SiN on Al/Co-terminated CoAl(110) / rev-vdW-DF2 (remark: this method missed its lab check) / ΔEf (vs. NH3(g), SiH4(g), H2(g)) -0.55 eV
otherwise H-passivated Si(110) surface, reaction SiH3* + H* → SiH2* + H2(g) (elimination from an adsorbed fragment; the group's H leaves with the other site's H) at two bonded surface atoms (Si-SiH3 and Si-H), 1.25 nm² simulation cell / rev-vdW-DF2//r2SCAN+rVV10 (remark: not checked against measurements) / reaction energy to separated products at the most favorable site found 1.56 eV
TiN (100), bare, tetrakis(dimethylamido)zirconium adsorbed, 1.16 nm² periodic slab model / r2SCAN+rVV10 / shortest distance from the molecule's Zr to the surface's N 2.33 Å / shortest distance from the molecule's N to the surface's Ti 2.27 Å / largest relative Zr–N bond length change (elongation) in the adsorbed molecule 8 % / net Bader charge on the adsorbed molecule -0.29 e
interstitial H in amorphous InGaZnO4 of low density (4.75 g/cm³), charge -1, with H bonded to Ga at 1.53 Å, and 2.40 Å from the nearest O / r²SCAN (remark: a learned potential made the glass; this method's wavenumbers just missed their lab check) / highest harmonic wavenumber of H 2031 cm⁻¹ / net Bader charge of H -0.33 e
amorphous Al2O3 surface bearing 7.2 OH groups per nm², reaction O-H* + SiH3Me → O-SiH2Me* + H2 (SiH3Me = methylsilane), 1.11 nm² slab cell, gas phase at 10 Pa / transition-state theory on rev-vdW-DF2//r2SCAN+rVV10 (remark: this method missed its lab check on sticking probabilities; a higher saddle may lie on the way; includes a surface proton's move; one patch of a glass that a learned potential made; other bonds change too; the slab has a lower form) / log10 of the net rate per site in s⁻¹ at 150 °C, for this reaction in the absence of competing ones -4.7 / log10 of the net rate per site in s⁻¹ at 250 °C, for this reaction in the absence of competing ones -4.0 / log10 of the net rate per site in s⁻¹ at 350 °C, for this reaction in the absence of competing ones -3.5 / log10 of the net rate per site in s⁻¹ at 450 °C, for this reaction in the absence of competing ones -3.1
isolated Ar⁰–Hg⁰ atom pair, lowest state found, referenced to the free atoms / scalar-relativistic MP2 (remark: not checked against measurements) / interatomic potential energy U(r) at r = 2.8 Å 0.305 eV / interatomic potential energy U(r) at r = 3 Å 0.129 eV / interatomic potential energy U(r) at r = 3.25 Å 0.024 eV / interatomic potential energy U(r) at r = 3.5 Å -0.016 eV
gas-phase dissociation SnCl3(OEt)⁻ → SnCl2(OEt)⁻ + Cl / ωB97M-V//ωB97X-D3(BJ) (remark: not checked against measurements) / ΔE of dissociation at 0 K 1.99 eV
amorphous In-Ga-O with In:Ga = 1:1, 19 O atoms (those within 4 Å of the defect) at an O vacancy holding two H (charge 0; as two H on metals; the missing O was bonded to 2 In and 1 Ga; nearest metals Ga at 1.9 Å, In at 2.1 Å, In at 2.2 Å, Ga at 3.6 Å and In at 3.7 Å) / r²SCAN (remark: not checked against measurements; a learned potential made the glass) / average defect-induced change in the initial-state O 1s binding energy of the same atoms 0.01 eV
Mg/Si co-substituted wurtzite GaN with cation-site fractions of 16.7% Mg and 16.7% Si, (0001) film, biaxial strain ε = +2%, one quasi-random cation arrangement in a Ga32Mg8Si8N48 cell / GGA-PBEsol (remark: not checked against measurements) / piezoelectric coupling coefficient kt^2 4.6 %
Al at the (10-11)[1-210] symmetric tilt grain boundary in hcp Ru, 1.52 solute atoms per nm² / r²SCAN (remark: this method missed its lab check) / impurity segregation energy at its preferred segregation site, relative to its preferred site in bulk ruthenium (negative if bound) -0.51 eV
aqueous cleavage of the Ga-O bond of Ga(OH)2(H2O)-OIn(OH)2(H2O) (a cluster model of an oxide of In, Ga, Zn or Sn, such as IGZO or ITO) by HF with H3O⁺, via initial addition of the incoming ligand to the metal, 1 M etchant as a preformed complex, 3 added explicit waters / ωB97M-V/C-PCM//B3LYP-D4 (remark: this method missed its lab check; in ωB97M-V/SMD it lies below a neighboring minimum, so is no barrier from that side; includes the metal's uptake of water; the metal may hold too few waters; forms with a further bridge, which can be much lower, were left out) / ΔG‡ for Ga-O cleavage with H transfer via TS3 measured from the separated reactants at 25 °C -80.5 kJ mol⁻¹
rutile stannic oxide, S_O center, net charge 0 e / r²SCAN / mean Bader charge per atom for 3 Sn atoms lying 2.3 Å from the defect center 2.45 e / mean Bader charge per atom for 5 O atoms lying 2.8 Å from the defect center -1.28 e / mean Bader charge per atom for 3 O atoms lying 3.1 Å from the defect center -1.29 e / mean Bader charge per atom for 2 O atoms lying 3.2 Å from the defect center -1.29 e / mean Bader charge per atom for 2 O atoms lying 3.3 Å from the defect center -1.29 e / Bader charge on a single O atom at 4.2 Å from the defect centre -1.28 e